Computed values

Crystal & Functional & Remark & Result \\
\hline
film of CaMg$_2$Sb$_2$ (0001) (P$\bar{3}$m1) on BaCl$_2$ (001) (Pnma) & r²SCAN+rVV10 & - & work of separation 0.77 J/m2; minimum distance across the interface d$_{min}$ 2.48 Å; dipole potential step across the interface 1.02 eV \\
I4/mmm ZrAl3(001) on Pnma LaInO3(001) & r²SCAN+rVV10 & this method failed a lab check: work of separation & work of separation 2.51 J/m2 \\
film of AlN (10$\bar{1}$0) (P6$_3$mc) on SrCaGe (100) (Pnma) & r²SCAN+rVV10 & - & work of separation 1.68 J/m2; minimum distance across the interface d$_{min}$ 2.38 Å; dipole potential step across the interface 1.20 eV \\
film of Sb (0001) (R$\bar{3}$m) on WO$_3$ (001) (P4/nmm) & r²SCAN+rVV10 & this method failed a lab check: work of separation & work of separation 0.41 J/m2 \\
film of GeS (100) (Pnma) on FeSe$_2$ (001) (Pnnm) & r²SCAN+rVV10 & - & work of separation 0.45 J/m2; minimum distance across the interface d$_{min}$ 2.69 Å; dipole potential step across the interface -0.35 eV \\
film of Co (110) (Fm$\bar{3}$m) on Fe$_3$O$_4$ (110) (Fd$\bar{3}$m) & r²SCAN+rVV10 & - & work of separation 2.44 J/m2; minimum distance across the interface d$_{min}$ 1.85 Å; work function of Co minus that of Fe$_3$O$_4$ -0.48 eV \\
film of Zn$_2$SnO$_4$ (101) (Imma) [spinel (111)] on CaMg$_2$N$_2$ (0001) (P$\bar{3}$m1) & r²SCAN+rVV10 & - & work of separation 1.98 J/m2; minimum distance across the interface d$_{min}$ 1.85 Å; dipole potential step across the interface -0.15 eV \\
film of Th (110) (Fm$\bar{3}$m) on InGaSb$_2$ (112) (P$\bar{4}$m2) [zincblende (110)] & r²SCAN+rVV10 & this method failed a lab check: work of separation & work of separation 2.59 J/m2 \\
film of TbHg (100) (Pm$\bar{3}$m) on AlAs (110) (F$\bar{4}$3m) & r²SCAN+rVV10 & this method failed a lab check: work of separation & work of separation 2.10 J/m2 \\
film of Mg (0001) (P6$_3$/mmc) on V$_3$Sb (100) (Pm$\bar{3}$n) & r²SCAN+rVV10 & - & work of separation 1.78 J/m2; minimum distance across the interface d$_{min}$ 2.61 Å; work function of Mg minus that of V$_3$Sb 0.28 eV \\
film of CaMg$_2$As$_2$ (0001) (P$\bar{3}$m1) on La$_2$Zr$_2$O$_7$ (110) (Fd$\bar{3}$m) & r²SCAN+rVV10 & - & work of separation 0.86 J/m2; minimum distance across the interface d$_{min}$ 1.99 Å; dipole potential step across the interface 0.94 eV \\
P-3m1 Ag2BaS2(0001) on C2/c LuNbO4(010) & r²SCAN+rVV10 & - & work of separation 0.49 J/m2; minimum distance across the interface d$_{min}$ 2.44 Å; dipole potential step across the interface 0.26 eV \\
film of Mg (0001) on Mo$_2$C (111) (ζ-Fe2N structure) & r²SCAN+rVV10 & - & work of separation 2.71 J/m2; metal–substrate work of adhesion W$_a$ (not exceeding 2σ_metal) 1.33 J/m2; equilibrium contact angle 0 deg; interfacial distance 1.32 Å \\
film of Nb$_3$Te (100) (Pm$\bar{3}$n) on Y$_2$BiO$_2$ (101) (I4/mmm) & r²SCAN+rVV10 & - & work of separation 1.89 J/m2; minimum distance across the interface d$_{min}$ 2.13 Å; work function of Nb$_3$Te minus that of Y$_2$BiO$_2$ -0.11 eV \\
Pa-3 PdSb2(111) on I4/mcm Zr2Ni(110) & r²SCAN+rVV10 & - & work of separation 3.34 J/m2; minimum distance across the interface d$_{min}$ 2.69 Å; work function of PdSb$_2$ minus that of Zr$_2$Ni 1.19 eV \\
P6/mmm ThIr5(10-10) on Pmc21 InGaN2(010) [wurtzite (10-10)] & r²SCAN+rVV10 & this method failed a lab check: work of separation & work of separation 2.98 J/m2 \\